{"formula": "CuPS3", "sg": "P42/mnm", "case": "electrons", "xc": "r2SCAN + SOC", "remark": "The undoped crystal's own electrons and holes change the coefficient by 10 μV/K or more up to 10¹⁸ per cm³ at 900 K, and the second set's often at heavier doping and lower temperature too. Those values hang on the gap, and on giving electrons and holes the same relaxation time. r2SCAN usually makes a gap too narrow. HSE06 gives these bands a gap of 2.23 eV", "S at carrier concentration 1e+18 cm⁻³ and T = 900 K [uV/K]": -704, "S at carrier concentration 1e+19 cm⁻³ and T = 900 K [uV/K]": -573, "S at carrier concentration 1e+20 cm⁻³ and T = 900 K [uV/K]": -375, "S at carrier concentration 1e+21 cm⁻³ and T = 900 K [uV/K]": -175}
{"formula": "ordered MoSe0.5S1.5", "sg": "P3m1", "xc": "r2SCAN+rVV10", "mean force-constant self-term for Mo [N/m]": 401, "mean force-constant self-term for Se [N/m]": 202, "mean force-constant self-term for S [N/m]": 204}